Within GGA-PBEsol, a (110)-oriented surface of OTi₂Zn in Cmcm, #63 (8.7 Å film) is found to have a work function of 3.16 eV.

Mg_Ge⁰ (4-fold site) in Ge₃InMg₄Sr₂ in P4̄m2, #115 (30-atom cell, from the pure elements) was studied in PET-OMAD-S (machine-learned potential), where its formation energy equals 0.63 eV.

Within r²SCAN, a (010) thin film of CaMgO₂ (about 9 Å thick, with Cu for the outermost Mg) is found to have an IP of 4.23 eV.

CaLa2Te3 in P-3m1 was studied in r2SCAN+SOC, where its cell volume per atom equals 33.7 A^3/atom.

Within r²SCAN, Ni_Co (13-fold site) in Co₃Ti₅ in P4/mmm, #123 (1 in 12) is found to have a unit-cell parameter a of 2.990 angstrom, a lattice parameter c of 12.70 angstrom, a mean dopant–neighbour distance over the 13 closest atoms of 2.750 angstrom and a ΔV/V (per-atom volumes) of 0.026 %.

Within HSE06+D3(BJ), As_S (site 2 of 8) in S₈SnTi₂Zr in P3m1, #156 (1 in 24) (remark: doubtful) is found to have a calculated max. energy gap near EF of 0.443 eV.

Mg4HfAg5 in P4/mmm was studied in BEEF-vdW, where its calculated bandgap equals 0.00 eV.

A (001) thin film of CoCr₂Te₄ (about 12 Å thick (on the ordered crystal's own axes), with S for the outermost Te) was studied in r²SCAN, where its DOS within ~0.2 eV of EF equals 0.404 states/eV per atom, its electron spin polarization in an energy window around EF equals 84.47 % and its maximum atom-resolved spin moment equals 3.373 Bohr magnetons.

Au substituting for Pd (site 2 of 4) in Sr4Pd5Zn3 in P-6m2 (1 in 15) was studied in MS1, where its DOS within ~0.4 eV of EF equals 0.399 states/eV per atom.

Within PET-OMat-S (machine-learned potential), Ta₂Te₃ in P2₁/m, #11 (remark: doubtful: it relaxed to a cell whose proportions differ from the given one's by over 8%) is found to have a Hill shear modulus of 12.08 GPa, a Young's modulus (Voigt–Reuss–Hill average) of 29.46 GPa, a highest zone-center phonon frequency of the computed cell of 222.1 cm-1, a Poisson's ratio νH in the Hill approximation of 0.219, an aggregate compressional wave velocity VP of 1.996 km s⁻¹ and an isotropic aggregate VS of 1.198 km s⁻¹.

A neutral La vacancy (15-fold site) in Mg3La4 in P2/m (28-atom cell) was studied in r²SCAN, where its DOS within ~0.4 eV of EF equals 1.249 states/eV per atom.

Within HSE, a nanosheet of Br₆SrTh is found to have an electron affinity (EA) of 3.57 eV.